First-principles data

4H-silicon carbide, As_Si-Vac_Si, 4H, q = -3, Si site with 4 C at 1.88–1.89 Å and Si site with 4 C at 1.89–1.90 Å; r2SCAN (remark: such values missed their lab check); initial-state Si 2p core-level shift (CLS) in binding energy vs. pristine bulk, mean over 2 atoms 3.4 Å from the defect centre: -1.54 eV; C 1s binding energy shift relative to defect-free bulk in the initial-state approximation (single atom 3.4 Å from the defect centre): -2.71 eV; initial-state ΔEB(Si 2p) w.r.t. perfect crystal (avg. of 2 atoms at r = 4.0 Å from defect center, lower-valued of 2 site types at this r): -1.52 eV; initial-state Si 2p core-level binding energy shift relative to the pristine crystal for an atom 4.0 Å from the defect center (higher value of 2 inequivalent site types at that distance): -1.46 eV; Si 2p binding energy shift relative to defect-free bulk in the initial-state approximation (single atom 4.5 Å from the defect centre): -1.45 eV
diamond cubic Si [Fd-3m], Pt on Si's site next to S on Si's site, charge -2; r2SCAN (remark: such values missed their lab check; one k-point can split like atoms by about 0.3 eV; the frozen core may make Si's shifts 10 to 20% too large); initial-state Si 2p BE shift vs. pristine bulk (one atom at 4.4 Å from the defect center, lower-valued of 2 distinct environments there): -0.66 eV; initial-state Si 2p core-level binding energy shift relative to the pristine crystal for an atom 4.4 Å from the defect center (higher value of 2 inequivalent site types at that distance): -0.50 eV; Si 2p binding energy shift relative to defect-free bulk in the initial-state approximation (single atom 4.5 Å from the defect centre): -0.53 eV; Si 2p binding energy shift relative to defect-free bulk in the initial-state approximation (single atom 4.8 Å from the defect centre): -0.70 eV; Si 2p binding energy shift relative to defect-free bulk in the initial-state approximation (single atom 4.9 Å from the defect centre): -0.70 eV